At the PBEsol+SOC level, intermetallic HfFe2Pd9 (space group P-3m1) (remark: not the ground state; doubtful: it includes the strain energy of another functional's geometry) shows an alloy formation enthalpy from the Pm-3m parent compounds FePd3 and HfPd3 of 15.79 meV/atom.